First-principles data

* one F atom on free-standing monolayer 1H-MoS2 with O in place of one S of the upper face: RPBE-D3(0) on r²SCAN+rVV10 geometries (remark: barely checked against measurements) lowest-energy-site energy relative to adsorption on the pristine layer 0.00 eV
* gas-phase reaction InCl3(py) → InCl3 + pyridine, py: pyridine: ωB97M-V//PBE0-D3(BJ) (remark: this method missed its lab check) ΔGr at 700 K and 1 bar 21 kJ mol⁻¹
* interstitial H atom near the interface of an Al2O3 layer on Ge(001), 2.2 Å into the amorphous Al2O3 from interface 2, the lower (001) face of Ge against Al2O3, bonded to 1 O at charge +1, bonded to 1 O at charge -1: HSE (remark: one site in one model; the H stays a proton, with its electrons on the stack's own atoms; this method missed its lab check) U_eff = E(q+1) + E(q−1) − 2E(q) at q = 0 -0.82 eV
* a-In–Ga–Zn–O with cation ratio In:Ga:Zn = 2:1:2, O vacancy with one H 3.3 Å away (charge 0; as H on metal; the missing O was bonded to 1 In, 1 Ga and 1 Zn; the metals nearest to the vacant site are In at 1.7 Å, Zn at 2.1 Å, In at 2.2 Å, Ga at 3.4 Å and In at 3.5 Å): HSE06 on r²SCAN geometries (remark: not checked against measurements; a learned potential made the glass; this form is never the stable one in HSE06) overall ESR hyperfine broadening from In, Ga and H nuclei (standard deviation σ) 441.0 mT, second-moment width √M2 of the full In, Ga and H ESR hyperfine envelope omitting the nucleus with the largest share of M2 37.0 mT, participation ratio P of the spin distribution (~160-atom cell, whole cell = 1) 0.036
* gaseous O3, name: ozone: binary-encounter-Bethe (BEB) theory on G0W0 levels//ωB97X-D3(BJ) (remark: not checked against measurements; spin-contaminated) Maxwellian electron-impact ionization rate coefficient at Te = 2 eV 2.5e-17 m³/s, Maxwellian electron-impact ionization rate coefficient at Te = 3 eV 3.2e-16 m³/s, Maxwellian electron-impact ionization rate coefficient at Te = 5 eV 2.9e-15 m³/s, Maxwellian electron-impact ionization rate coefficient at Te = 10 eV 2e-14 m³/s
* the reaction Ru(cyclo[CH2CHCHCHCHCH])* → Ru* + cyclo[CH2CHCHCHCHCH]* on Ru(10-15): harmonic transition-state theory on r²SCAN+rVV10//rev-vdW-DF2 (remark: the same calculation in rev-vdW-DF2 missed its lab check on barriers; an adsorbate's ring lies on the surface, and has nearly left its metal; DFT didn't follow the whole path) log₁₀ of the forward rate constant kf (s⁻¹) at 200 °C 0.2, log₁₀ of the forward rate constant kf (s⁻¹) at 300 °C 2.4, log₁₀ of the forward rate constant kf (s⁻¹) at 400 °C 3.9
* β-Si3N4(0001) with NH2 and NH coverages of 6.0 and 6.0 nm⁻², band of the scissor of NH2 bonded to Hf and Si (one mode per cell) at the reacting site after the step N-Hf(NH2)(NMe2)2* + NH3 → N-Hf(NH2)2(NMe2)* + HNMe2 (earlier: Hf(NMe2)4 binds at N-H and loses NMe2 as HNMe2, then NH3 replaces the grafted group's NMe2 with NH2, releasing HNMe2), lateral cell size 1.5 nm²: rev-vdW-DF2 (remark: such values missed their lab check in r2SCAN+rVV10; the product may have lower forms) harmonic vibrational frequency 1526 cm⁻¹
* trigonal Al3Ni2 in P-3m1, solute Cu atoms, chemical-potential range limited by precipitation of the pure elements or by vacancies forming spontaneously, without other compounds as competing phases: RPBE on r²SCAN geometries (remark: the same calculation in r2SCAN missed its lab check) equilibrium activation energy for diffusion by the Ni vacancy mechanism, relative to its most stable site (Ni-rich limit) 5.02 eV, equilibrium Ea for Ni-vacancy-assisted diffusion from the ground-state site, Al-rich 2.94 eV
* Mo_Al at the Σ5 (210)[001] STGB of CsCl-type RuAl, area per solute atom of 1.19 nm²: RPBE (remark: not checked against measurements) change in Griffith work of interfacial separation per solute atom (Rice-Wang, negative if embrittling), solute at the energetically preferred site on either fracture surface 0.19 eV
* a shorted capacitor of wurtzite AlN (0001) between Pt(111) electrodes, 8 cation planes thick, fcc Pt strained to fit the film, abrupt single-domain model, with 1/3 H added for each outermost cation at its top interface, polarized away from the top interface, at the interface that the polarization points away from: r²SCAN+rVV10 (remark: not checked against measurements; an electrode reconstructed) areal density of N-H bonds 4.0 per nm², shortest length of N-H bonds 1.04 Å, mean length of N-H bonds 1.04 Å
* reconstructed, initially unterminated m-HfO2(001) with 2 F substituting for each O (11.4 per nm²), recoil ejection of HfF from the surface, HfF (bridging ligands included) given a 22.13 eV kick normal to and out of the surface, 3 Hf-O, 3 Hf-F and 1 F-Hf bonds to the surface, Hf lying 1.41 Å below the top atom, 1.06 nm² lateral cell, 0 K, one MD run, desorbing fragment = kicked atoms with retained ligands, minus any that broke loose: r²SCAN molecular dynamics (remark: may be off, as the trajectory didn't conserve energy well) decelerating force on the departing fragment at 12.87 fs 8.01 eV/Å, decelerating force on the departing fragment at 23.47 fs 7.50 eV/Å, decelerating force on the departing fragment at 37.64 fs 6.48 eV/Å, decelerating force on the departing fragment at 53.61 fs 6.75 eV/Å, decelerating force on the departing fragment at 71.78 fs 3.57 eV/Å, decelerating force on the departing fragment at 92.08 fs 1.92 eV/Å
* amorphous In-Ga oxide (In:Ga = 3:1), O atom (bonded to 2 In and 1 Ga at 1.84 to 2.21 Å), defect-free, quenched sample 5: HSE06 on r²SCAN geometries (remark: such values missed their lab check; a learned potential made the glass) NQCC C_Q for ¹⁷O 4.28 MHz
* α-cristobalite SiO2(101) with 4.9 OCH3 per nm², Cl atom (in CH3AlCl; bonded to Al) of reacted AlMe2Cl (split into CH3AlCl (on O) and C2H6 (with CH3 from the slab, with no bond to the surface)), coverage 0.61 per nm²: r²SCAN ΔSCF on r²SCAN+rVV10 geometries (remark: its lab check passed, but had no case like this; other products may be lower) Cl 2p3/2 binding energy (referenced to the vacuum level of the adsorbate-free surface, calibrated to one measured line) 203.31 eV
* W in Im3̄m, no. 229, Br randomly substituted for W, concentration of 3.0 per 100 host sites, no thermal vibrations, isotropic average: r²SCAN + Kubo-Greenwood on PBEsol geometries (remark: spin-orbit coupling, which is left out, would probably raise it) residual (zero-temperature) resistivity 36.1 micro-ohm cm, ρ_res/c (c = defect concentration) 12 μΩ cm per % of sites
* hexagonal TaN in P-62m, iridium replacing tantalum (Ir_{Ta}), most favorable crystallographically distinct site, rich conditions limited only by the pure elements or spontaneous vacancies, no other intermetallics or compounds included: RPBE on r²SCAN geometries (remark: not checked against measurements; may not be converged with the cell's size) solution energy of Ir under Ta-rich conditions, relative to bulk Ir 3.67 eV, solution energy of Ir under N-rich conditions, relative to bulk Ir 1.70 eV
* the first transition state in the aqueous cleavage of the Si-O bond of SiF3-OSiH3 (a cluster model of SiO2) by water, 4 further explicit waters, in pure water, associative path; at this point: Si-O forms: ωB97M-V/SMD//B3LYP-D4 Wiberg bond index of the Si–O bond to the leaving group 0.77, IAO-derived charge of the silicon center 2.08 e, leaving-oxygen IAO charge -1.02 e, WBI of the forming Si–O bond 0.22
* a-In–Ga–Zn–O with cation ratio In:Ga:Zn = 2:1:3, O atom (bonded to 2 In and 2 Zn; 3.08 Å from the defect) at an O vacancy holding one H (charge -1; as H on metal; the missing O was bonded to 2 In and 2 Zn; nearest metals Zn at 1.5 Å, In at 1.7 Å, Zn at 2.1 Å, In at 2.5 Å and In at 3.5 Å): LAK on r²SCAN geometries (remark: such values missed their lab check; a learned potential made the glass; it may ionize in a larger cell; metals trap two of the electrons, and in HSE06 such forms are almost never as stable as charge +1; the sign means little, as η is near 1) NQCC C_Q for ¹⁷O 2.17 MHz
* decomposition of AlCl3* to AlCl2* + Cl* over Al/Sc-terminated Al3Sc(111) in the presence of coadsorbed N(CH3)2 (4.3 nm⁻²), simulation cell of 1.16 nm² in the surface plane: harmonic transition-state theory on optB88-vdW//rev-vdW-DF2 (remark: the same calculation in rev-vdW-DF2 missed its lab check on clean surfaces' barriers; the saddle has no imaginary mode on a rigid slab; the surface itself rearranges; may be too fast, as any rise to the separated fragments isn't counted) log10 of the reactive sticking probability at 300 °C, assuming no blocking by the layer 0.0
* aqueous Si–O hydrolysis (cluster: Si(OSiH3)(OH)F-OSiH3, model for: SiO2, reagent: H2O, assisting species: NH3), 3 additional explicit water molecules, 1 M etchant, associative mechanism: ωB97M-V/SMD//B3LYP-D4 (remark: this method missed its lab check) Eel(reactant complex) − Eel(separated reactants) -65.2 kJ mol⁻¹, electronic energy of the first saddle point (Si–O bond making with H transfer) relative to the separated-reactant asymptote -23.7 kJ mol⁻¹, electronic energy ΔE of the addition intermediate referenced to the free reactants -75.1 kJ mol⁻¹, electronic energy of TS2 (Si-O bond cleavage) relative to the separated reactants -32.6 kJ mol⁻¹, electronic energy change from the isolated reactants to the product complex -58.7 kJ mol⁻¹
* a-In-Zn-O (cation ratio In:Zn = 1:5), Zn atom (bonded to 4 O; 3.56 Å from the defect) at interstitial H (charge +1; as a hydroxyl; nearest metals Zn at 2.4 Å, Zn at 2.5 Å, Zn at 2.5 Å, Zn at 2.6 Å and In at 2.7 Å): r²SCAN (remark: such values missed their lab check; a learned potential made the glass) C_Q(⁶⁷Zn) 13.7 MHz, η (EFG) 0.14
* HCl* → Cl* + H* step on Si-terminated IrSi(011) (axis convention b < a < c) carrying a preadsorbed fluorine density of 12.7 per nm², simulation cell of 1.57 nm² in the surface plane: optB88-vdW//rev-vdW-DF2 (remark: the same calculation in rev-vdW-DF2 missed its lab check on clean surfaces' barriers; the surface itself rearranges; the layer rearranges into a lower form than its reference; the layer has a lower arrangement that the search missed; counts from the reactant's rearranged layer; the search may have missed a lower arrangement of the layer; may include a further rebuilding of the surface; the layer is metastable; only an estimate, as no saddle converged) forward activation barrier from the adsorbed reactant 0.18 eV
* cubic Si in Fd-3m, Pt on an interstitial site at the Frank sessile partial dislocation of interstitial type, Burgers vector 1/3⟨111⟩, line along ⟨110⟩, fault plane (111), core structure: 5/7 ring, with every atom fourfold, one defect per 15.4 Å of line: r²SCAN (remark: this method missed its lab check) defect–dislocation binding energy for q = 0, positive for attraction 1.91 eV
* alpha-Al2O3 in R-3c, N on O's site next to Zr on Al's site, charge -1, spin 1/2, about C1 symmetry, nucleus: Zr with 1 N at 2.06 Å and 5 O at 2.07 to 2.22 Å, part of the defect and with the most spin: HSE (remark: not checked against measurements; the sign means little, as η is near 1) CQ(⁹¹Zr) -24.2 MHz, quadrupole asymmetry parameter 0.97
* bixbyite Y2O3, aluminum–fluorine complex (Al_{Y}–F_{O}), ground-state structure at each charge state q: r²SCAN (remark: the supercell may bias an open shell's anisotropy; not checked against measurements) minimum dE_f/dε over defect orientations for biaxial tensile strain in the (001) plane, charge state 0 83 meV/%, biaxial strain coefficient of the defect formation energy ((001) plane, tensile positive), highest value over all orientations, charge state 0 106 meV/%, lowest slope of formation energy vs. tensile strain among defect orientations, uniaxial stress along [110], charge 0 12 meV/%, highest slope of formation energy vs. tensile strain among defect orientations, uniaxial stress along [110], charge 0 63 meV/%
* regular Si-O bond near the interface of nitrided SiO2 on Si(001), 0.9 Å into the amorphous SiO2 from interface 1, total charge 0, reaction: among the atoms of Si-O + H2O, a step that breaks O-H and forms Si-O and O-H: r²SCAN+rVV10 (remark: one path at one site in one model; a more direct path may be much lower; a higher saddle may be missing; not checked against measurements) energy of the transition state relative to the final state 0.52 eV
* reaction Ni(acac)2(g) + 6 NH3(g) → Ni(s) + 6 HCN(g) + 4 CO(g) + 13 H2(g), acac: acetylacetonate: CCSD(T) with measured sublimation enthalpies ΔH(298 K) of reaction 14.11 eV
* AlN, antimony replacing nitrogen (Sb_{N}), charge +2, spin 1, about Cs symmetry, nucleus: Al with 3 N at 1.85 to 1.86 Å and 1 Sb at 2.44 Å, 2.44 Å from the atom with the most spin: HSE (remark: the isotropic part lacks core polarization) principal ²⁷Al hyperfine coupling of smallest magnitude -3.87 MHz, principal ²⁷Al hyperfine coupling of second-largest magnitude -8.66 MHz, largest-magnitude principal value of the ²⁷Al hyperfine tensor -8.98 MHz
* TaN(001)/amorphous HfO2/TaN(001) with an excess of 4.8 O atoms nm⁻², N atom (bonded to 4 Ta at 2.02 to 2.15 Å; 2.7 Å from the defect's centre; 0.4 Å into the electrode from the electrode's outer plane) at interstitial N (1.6 Å into the amorphous HfO2 from the electrode's outer plane) in a stack: LAK ΔSCF on r²SCAN geometries (remark: atoms' shifts narrowly missed their lab check; one small model of the interface; the stack has a lower, rebuilt form; includes a wider rearrangement of the stack) N 1s chemical shift relative to the same atom in the absence of the defect -1.07 eV
* a-In–Ga–Zn–O with cation ratio In:Ga:Zn = 1:2:1, Ga atom (bonded to 4 O; 2.94 Å from the defect) at an O vacancy holding two H (charge +2; as one H on metal and a hydroxyl; the missing O was bonded to 2 Ga and 1 Zn; nearest metals Ga at 1.7 Å, Zn at 2.1 Å, Ga at 2.9 Å, Ga at 3.1 Å and Zn at 3.3 Å): LAK on r²SCAN geometries (remark: such values missed their lab check; a learned potential made the glass; includes a lasting rearrangement of the glass) C_Q(⁷¹Ga) -16.4 MHz
* step CH3OH* → CH3* + OH* on the (211) surface of rhodium precovered with 1.7 (Cp) per nm², simulation cell of 1.78 nm² in the surface plane: rev-vdW-DF2 (remark: the layer rearranges into a higher form than its reference, and a lower one may exist; the search may have missed a lower arrangement of the layer) length of the breaking C-O bond in the transition state 2.05 Å, ν‡ (magnitude of the imaginary frequency, fixed slab) 559 cm⁻¹, net charge on the adsorbate at the saddle point (Bader partitioning) -0.21 e, change in forward activation energy on including zero-point energy -0.14 eV
* interstitial F at the coincidence interface of tetragonal MoSi2(110) with O-terminated α-quartz SiO2(0001), 1 solute per 1.59 nm², 9:7 surface unit cell match, twist angle 19°, SiO2 strain 4.4% and 4%: r²SCAN (remark: this method missed its lab check; an idealized interface, with no sites tried inside the SiO2; the partner has distorted; on the faces it's nearly two separate defects; the conductor would break within itself first; the fracture surfaces are metastable; the bare oxygen-rich face may have a lower form) change in ideal work of separation per segregant atom, Rice-Wang thermodynamic model, segregant on the MoSi2 fracture surface (negative if embrittling) 0.01 eV, change in interfacial work of separation ΔW_sep per area, solute on the MoSi2 side after fracture 0.00 J/m^2
* CuI + N2H4 → Cu(NH2)2I (gas phase, oxidative addition): transition-state theory with Eckart tunneling on ωB97M-V//ωB97X-D3(BJ) (remark: this method missed its lab check on rates; spin-contaminated; part of the path wasn't followed, so the barrier may be higher; may be far slower at low pressure; the pair may be trapped as a complex) log10 k at 100 °C (high-pressure limit, k in cm³ molecule⁻¹ s⁻¹) -18.7, log10 k at 200 °C (high-pressure limit, k in cm³ molecule⁻¹ s⁻¹) -17.6, log10 k at 300 °C (high-pressure limit, k in cm³ molecule⁻¹ s⁻¹) -16.8, log10 k at 400 °C (high-pressure limit, k in cm³ molecule⁻¹ s⁻¹) -16.3